DFT results

* Pu2O(AsO4)2 (space group C2221, #20): r2SCAN+U mean atomic volume 16.4 Å3/atom
* Y2NiZnC (space group P4/mmm, #123): r2SCAN meta-GGA mean atomic volume 18.1 Å3/atom
* TaO2Br (space group Cmcm, #63): r2SCAN+rVV10 mean atomic volume 17.1 Å3/atom
* CaYCuSeS2 (space group Cmcm, #63): r2SCAN meta-GGA mean atomic volume 21.9 Å3/atom
* Sr3PtGa10O20 (space group C2/m): r2SCAN meta-GGA mean atomic volume 13.0 Å3/atom
* BaNi4As2 (space group R-3m, #166): r2SCAN meta-GGA mean atomic volume 16.4 Å3/atom
* Ag5O2(PO4)2 (space group P-1): r2SCAN meta-GGA mean atomic volume 13.5 Å3/atom
* NbPd2Au2 (space group C2/m, #12): r2SCAN meta-GGA mean atomic volume 16.2 Å3/atom